Computed values

At the PBEsol level, Pd5AuSn2 (Amm2) shows an energy of formation of -0.45 eV/atom. At the WC level, CaMgNCl (I-4m2) shows a volume of 16.9 Å³/atom. According to PBEsol, CuPt-ordered In2AsSb (R3m) has a volume of 31.3 Å³/atom. At the LDA level, ScYO3 (R-3) shows an elastic constant C33 of 224.3 GPa, an elastic constant C44 of 75.35 GPa, a Poisson's ratio (Hill average) of 0.317, a longitudinal speed of sound in a polycrystal of 7.482 km/s, a transverse speed of sound in a polycrystal of 3.870 km/s and an elastic Debye temperature of 556.3 K. At the PBEsol level, InLiO (P4/mmm) (at 7.5 GPa) shows a lattice constant a of 2.882 Å, a lattice constant c of 4.393 Å, a density of 6.270 g/cm³, a mean distance to the nearest neighbour of 2.091 Å, a shortest distance from In to its first shell of neighbours of 2.196 Å and a longest distance from In to its first shell of neighbours of 2.196 Å. According to PET-OMAD-S (machine-learned potential), RuCu2Al6 (I4/mmm) has a volume of 16.0 Å³/atom. At the PBEsol level, Sr2HfTiO6 (Fm-3m) (+1.6% equibiaxial strain in (001)) shows a mean electron mass of 0.63 m_e. According to PBEsol, R-Nb2O5 (C2/m) ([100] axis strained uniaxially by -1%) has a mean transverse strain of 0.362 %.